DFT (r2SCAN) predicts that CaNbO3 (calcium niobium oxide) [Pnma] has an atomic volume of 12.2 Å3/atom.

DFT (r2SCAN) gives KNaSe (potassium sodium selenide) [Pnma] a ρ_calc of 2.79 g/cc, an E_hull (compound itself excluded from the hull) of -32 meV per atom and an atomisation energy per atom of 2.80 eV per atom.

r2SCAN+U, with Eu²⁺ and U = 5 eV gives Li2EuSiO4 [P3121] an energy position of the first unoccupied 4f state from r²SCAN+U of 13.0 eV and an uppermost filled 4f level position calculated with r2SCAN + Hubbard U of 2.5 eV.

r2SCAN+U+rVV10 predicts that Cr4Ge3F24 [R-3] has a net magnetization of 0.19 μB/atom.

DFT (r2SCAN) gives Rb2Mn3Te4 (rubidium manganese telluride) [Ibam] a largest site-resolved magnetic moment of 4.33 μB, a Js of 0.00 T and an energy gain of the FM state over the most stable alternative spin configuration of -205 meV per magnetic atom.

DFT (PBE) gives WFe2 [P63/mmc] a ρ_calc of 13.37 g/cc, an E_hull (compound itself excluded from the hull) of -13 meV per atom, an atomisation energy per atom of 6.11 eV per atom and a Fermi-level density of states of 0.91 per eV per atom.

r2SCAN+U predicts that CoAlO3 [R3c] (no spin) has a modulus of rigidity of 167 GPa and a modulus of elasticity in tension of 414 GPa.

r2SCAN+U predicts that ThV2O7 (thorium vanadium oxide) [R-3m] has a ρ_calc of 3.22 g/cc and an E_hull (compound itself excluded from the hull) of 21 meV per atom. As measured, ThV2O7 (α) has a density of 4.6 g/cm³.